First-principles data

formula & symmetry & case & method & remark & result & measured \\
\hline
YRh$_{2}$Zn$_{2}$ & P4/mbm & - & PET-MAD-S 1.6 (machine-learned potential) & - & ΔE$_{f}$ -0.57 eV per atom & - \\
AgIn$_{2}$Te$_{3}$I & Cm & point defect $\mathrm{Cl_{Te}}$ (next to 3 In), dopant: Cl, 5.56% & DFT-HSE06 & - & computed maximum gap around the Fermi energy 0.920 eV; computed occupied-unoccupied gap 0.000 eV & - \\
YSc$_{3}$Zn$_{8}$ & P3m1 & neutral point defect $\mathrm{Y_{Zn}}$ (site 4 of 4), supercell size: 36 atoms & BEEF-vdW & - & density of states within about 0.4 eV of the Fermi energy 0.837 states/eV per atom & - \\
ZnMn$_{3}$O$_{7}$ & R$\bar{3}$ & neutral point defect $\mathrm{Mn_{i}}$, supercell size: 44 atoms & DD-PBE0 & not the ground state & computed maximum gap around the Fermi energy 1.449 eV; computed occupied-unoccupied gap 0.016 eV; net spin magnetisation per cell 39 μB; maximum local spin moment 4.232 μB & - \\
1T-PtS2 & P-3m1 & Re substituting for Pt, 1 in 9 & N12-SX & - & computed maximum gap around the Fermi energy 1.245 eV; computed occupied-unoccupied gap 1.245 eV; net spin magnetisation per cell 3 μB; maximum local spin moment 2.667 μB & undoped PtS2 (P-3m1): band gap 0.95 eV (layer-type structure) \\
In$_{6}$Al$_{2}$P$_{5}$As$_{3}$ & P1 & neutral point defect $\mathrm{V_{As}}$ (next to 1 Al and 3 In), supercell size: 32 atoms & DFT-PBEsol & - & computed maximum gap around the Fermi energy 0.475 eV; computed occupied-unoccupied gap 0.000 eV & - \\
Ge$_{3}$Zr$_{2}$TiO$_{9}$ & P3 & point defect $\mathrm{Sn_{Ge}}$ (site 2 of 3), 1 of 9 replaced & r²SCAN+rVV10 & - & computed maximum gap around the Fermi energy 2.757 eV; computed occupied-unoccupied gap 2.757 eV & - \\
Ti$_{3}$TaGa$_{2}$C$_{2}$ & P3m1 & - & DFT-r2SCAN & - & density of states within about 0.4 eV of the Fermi energy 0.337 states/eV per atom & - \\
Ti4RhAg & P4/mmm & (110) surface, 8.5 Å film & optB88-vdW & - & density of states within about 0.2 eV of the Fermi energy 1.262 states/eV per atom & - \\
orthorhombic RuB$_{2}$ & - & point defect $\mathrm{Sb_{Ru}}$, 1 of 8 replaced & DFT-r2SCAN & - & lattice parameter along the a axis 2.911 Å; unit-cell parameter b 4.706 Å; cell length c 4.074 Å; average of the 8 shortest interatomic distances from the doping site 2.324 Å; ΔV$_{atom}$/V$_{atom}$ 3.600 % & - \\
double perovskite LiLa$_{2}$RuO$_{6}$ & - & neutral point defect $\mathrm{Li_{La}}$, vs. pure elements, 40 atoms/cell & DFT-PBEsol & not the ground state & formation energy E$_{f}$ 6.38 eV & - \\
pyroxene-type BiGaO$_{3}$ & - & (001) slab, t$_{film}$ = 5.0 Å & DFT-r2SCAN & - & surface energy per unit area 0.99 J/m^2 & - \\
Cd$_{5}$HgS$_{3}$Te$_{2}$Se & Cm & - & PBEsol+D3 & - & computed energy band gap 0.22 eV & - \\
Ca4SmB3O10 & Cm & - & mTASK & - & maximum local spin moment 4.962 μB & - \\
La$_{2}$SeF$_{2}$Cl$_{2}$ & R$\bar{3}$m & sheet, 2-layer stack & rVV10 & - & cleavage energy E$_{cl}$ 0.28 J/m^2 & - \\
Ga$_{5}$P$_{4}$Sb & I$\bar{4}$ & neutral point defect $\mathrm{V_{Ga}}$ (next to 3 P and 1 Sb), supercell size: 30 atoms & DFT-PBEsol & - & computed maximum gap around the Fermi energy 0.775 eV; computed occupied-unoccupied gap 0.000 eV & - \\
Mg$_{4}$NiZn & Fmmm & point defect $\mathrm{Ga_{Zn}}$, 1 of 4 replaced & PET-OMAD-S (machine-learned potential) & - & substitution energy -0.28 eV & - \\
SrCaPt$_{8}$B$_{2}$ & P$\bar{3}$1m & neutral point defect $\mathrm{Pt_{B}}$, vs. pure elements, 36 atoms/cell & DFT-PBEsol & - & formation energy E$_{f}$ 3.62 eV & - \\
Al$_{5}$P$_{3}$As$_{2}$ & Cm & - & PET-OMat-S (machine-learned potential) & without LO-TO splitting & highest optical phonon frequency at Γ 422 cm⁻¹ & - \\
BaPd$_{3}$Ge & Imma & point defect $\mathrm{Ga_{Ge}}$, 1 of 6 replaced & PET-OMAD-S (machine-learned potential) & - & substitution energy 0.09 eV & - \\
LaGa$_{2}$Al$_{4}$ & Cmmm & - & DFT (LDA) & - & density of states within about 0.2 eV of the Fermi energy 0.539 states/eV per atom & - \\
super-Cmcm InSb & - & point defect $\mathrm{Co_{In}}$ (site 1 of 2), 1 of 12 replaced & DFT-PBEsol & - & substitution energy 1.19 eV & - \\
Pd$_{7}$Cu$_{5}$ & - & (100) film, ~7 Å slab cut parallel to the {10-10} planes of the hexagonal parent structure & DFT-PBEsol & - & density of states within about 0.2 eV of the Fermi energy 1.487 states/eV per atom & - \\
K2Al2Se3S & P1 & - & DFT-HSE06 & - & median optical transition energy 7.705 eV; energy relative to the composition-weighted average of KAlS$_{2}$ and KAlSe$_{2}$ in their C2/c forms 1.308 meV atom⁻¹ & - \\